PBEsol ΔSCF on r²SCAN+rVV10 geometries gives a surface Si atom (bonded to 3 N, and to Cl of the adsorbate; 0.4 Å below the adsorbate-free surface's top heavy atom) beside intact adsorbed SiHCl3 on bare (0001) face of beta-Si3N4 (coverage 0.67 × 10¹⁴ cm⁻²) (remark: its lab check passed, but had no case like this; the surface is metastable, as it has a lower form; at best metastable, as a reacted form is lower) a Si 2p3/2 core-level binding energy (CLBE, from the surface's pre-adsorption vacuum level, aligned to one measured peak) of 108.16 eV and a Si 2p3/2 relative binding energy (substrate line set to zero) of 1.44 eV.

r²SCAN ΔSCF on r²SCAN+rVV10 geometries gives a Si atom (bonded to 3 H and Si, and to 2 O of the surface) of intact adsorbed Si2H6 on hydroxylated monoclinic ZrO2(-111), with 4.5 bridging OH per nm² (coverage 0.75 per nm²) (remark: its lab check passed, but had no case like this; a bond of the surface opens) a Si 2p3/2 core-level binding energy (CLBE, from the surface's pre-adsorption vacuum level, aligned to one measured peak) of 104.96 eV.

RPBE ΔSCF on r²SCAN+rVV10 geometries gives a Si atom (in SiH; bonded to H, and to 3 Pd of the surface; one of 2 alike) of reacted Si2H6 (split into 2 × SiH (on Pd) and 4 × H (on Pd)) on bare Pd(111) (coverage 0.95 per nm²) (remark: its lab check passed, but had no case like this; other products may be lower) a Si 2p3/2 BE (vs. EF, one-point calibration to experiment) of 99.60 eV.

HSE06 ΔSCF on r²SCAN+rVV10 geometries gives a surface Si atom (bonded to 2 Si, and to O and Cl of the adsorbate; 0.6 Å above the adsorbate-free surface's top heavy atom) beside reacted SOCl2 (split into ClOS (on Si) and Cl (on Si)) on H–Si(111) (one Si–H bond per top-layer atom) (coverage 0.87 × 10¹⁴ cm⁻²) (remark: its lab check passed, but had no case like this; other products may be lower) a Si 2p3/2 core-level binding energy (CLBE, from the surface's pre-adsorption vacuum level, aligned to one measured peak) of 106.00 eV and a Si 2p3/2 relative binding energy (substrate line set to zero) of 1.94 eV.

PBEsol ΔSCF on r²SCAN+rVV10 geometries gives a Si atom (in Cl3Si; bonded to 3 Cl, and to O of the surface) of reacted SiCl4 (split into Cl3Si (on O) and Cl (on La)) on (0001) face of hexagonal-phase La2O3 after hydroxylation, with OH at an areal density of 10.0 nm⁻² (coverage 0.83 × 10¹⁴ cm⁻²) (remark: its lab check passed, but had no case like this; one of several forms of this termination; the surface is metastable, as it has a lower form; other products may be lower; a little less sure, as it converged slowly) a Si 2p3/2 core-level binding energy (CLBE, from the surface's pre-adsorption vacuum level, aligned to one measured peak) of 106.51 eV.

PBEsol ΔSCF on r²SCAN+rVV10 geometries predicts that a surface Si atom (bonded to Si and 2 Ge, and to S of the adsorbate; 0.7 Å below the adsorbate-free surface's top heavy atom) beside intact adsorbed H2S on uncovered (100) face of Si0.5Ge0.5, reconstructed into asymmetric dimers with primitive (2×2) periodicity (coverage 0.82 × 10¹⁴ cm⁻²) (remark: its lab check passed, but had no case like this; one random arrangement of the alloy; at best metastable, as a reacted form is lower) has a Si 2p3/2 core-level binding energy (CLBE, from the surface's pre-adsorption vacuum level, aligned to one measured peak) of 104.80 eV and a Si 2p3/2 relative binding energy (substrate line set to zero) of 0.51 eV.

PBEsol ΔSCF on r²SCAN+rVV10 geometries predicts that a surface Si atom (bonded to 2 Si and 4 Ti, and to C of the adsorbate; 0.1 Å below the adsorbate-free surface's top heavy atom) beside intact adsorbed CH2 on pristine (001) facet of C54-type TiSi2 (coverage 0.64 × 10¹⁴ cm⁻²) (remark: its lab check passed, but had no case like this; the thin slab distorts; the surface is metastable, as it has a lower form) has a Si 2p3/2 BE (vs. EF, one-point calibration to experiment) of 99.59 eV and a Si 2p3/2 relative binding energy (substrate line set to zero) of 0.44 eV.

RPBE ΔSCF on r²SCAN+rVV10 geometries gives a Si atom (in C2H6ClSi; bonded to 2 C and Cl, and to Ti of the surface) of reacted SiMe2Cl2 (split into C2H6ClSi (on Ti) and Cl (on Ti)) on clean (100)-oriented TiN surface (coverage 0.86 × 10¹⁴ cm⁻²) (remark: its lab check passed, but had no case like this; other products may be lower) a Si 2p3/2 BE (vs. EF, one-point calibration to experiment) of 100.13 eV.

HSE06 ΔSCF on r²SCAN+rVV10 geometries predicts that a surface Si atom (bonded to 3 O, and to O of the adsorbate; 1.2 Å below the adsorbate-free surface's top heavy atom) beside adsorbed atomic O on α-quartz SiO2(10-10) carrying 7.6 nm⁻² of vicinal silanols (coverage 0.76 × 10¹⁴ cm⁻²) (remark: its lab check passed, but had no case like this; at best metastable, as a reacted form is lower; a bond of the surface opens) has a Si 2p3/2 core-level binding energy (CLBE, from the surface's pre-adsorption vacuum level, aligned to one measured peak) of 108.84 eV and a Si 2p3/2 relative binding energy (substrate line set to zero) of 0.00 eV.

r²SCAN ΔSCF on r²SCAN+rVV10 geometries predicts that a surface Si atom (bonded to O and 3 N, and to O of the adsorbate; 2.0 Å below the adsorbate-free surface's top heavy atom) beside intact adsorbed MeCHO on a-Si2N2O with 1.7 NH2/nm², 3.4 OH/nm² and 3.4 NH/nm² (coverage 0.85 × 10¹⁴ cm⁻²) (remark: its lab check passed, but had no case like this; one small patch, and a learned potential made the glass; the surface is metastable, as it has a lower form; at best metastable, as a reacted form is lower) has a Si 2p3/2 core-level binding energy (CLBE, from the surface's pre-adsorption vacuum level, aligned to one measured peak) of 107.33 eV, a Si 2p3/2 relative binding energy (substrate line set to zero) of 0.66 eV, a Si 2p3/2 initial-state shift vs. the substrate line of 0.72 eV and a final-state term of ΔEB(Si 2p3/2) relative to the substrate peak of -0.06 eV.

PBEsol ΔSCF on r²SCAN+rVV10 geometries predicts that a Si atom (in C2H7NSi; bonded to H and N, and to O and Ir of the surface) of reacted SiH3(NMe2) (split into C2H7NSi (on Ir and O), H (on Ir) and OH (with O from the slab, with no bond to the surface)) on Ir(111), with a quarter layer of O in fcc hollows (2×2) (coverage 0.98 per nm²) (remark: its lab check passed, but had no case like this; other products may be lower) has a Si 2p3/2 BE (vs. EF, one-point calibration to experiment) of 100.26 eV.